First-principles data

crystal, symmetry, case, theory, remark, calculated band gap [eV]
bismuth (Bi), -, "(0001) surface slab, about 8 Å thick", PBE+SOC, -, 0.00
TlBiSeTe, R3m, "(11-20) surface, 8.7 Å film", PBE0@PBE, -, 1.94
β-cesium chromium trichloride, -, "(100) slab, 18.6 Å film", DFT (PBEsol), not the ground state, 0.17
Ca3F6MgO, Pmn2_1, -, BLYP, -, 4.95